crystal, space group, case, functional, remark, result
BN (boron nitride), "F-43m, No. 216", "Shockley partial of 30° character, Burgers vector 1/6⟨112⟩, line along ⟨110⟩, glide plane (111), core structure: shuffle set, without the glide set's core column, dipole array with cores 12 Å apart", HSE06 on r2SCAN geometries, this method missed its lab check, "highest filled level above the bulk valence band (over both cores, with a bulk gap of 5.79 eV) 0.44 eV; lowest empty level above the bulk valence band (over both cores, with a bulk gap of 5.79 eV) 2.65 eV"
AlN (aluminum nitride), "P6_3mc, No. 186", "perfect a-type screw dislocation in the basal plane, Burgers vector 1/3⟨11-20⟩, line along ⟨11-20⟩, core structure: shuffle set, in the middle of a six-membered ring, dipole array with cores 15 Å apart", dielectric-dependent r2SCAN hybrid on r2SCAN geometries, the same calculation in HSE06 missed its lab check, highest filled level above the bulk valence band (with a bulk gap of 6.64 eV) 0.28 eV; lowest empty level above the bulk valence band (with a bulk gap of 6.64 eV) 6.33 eV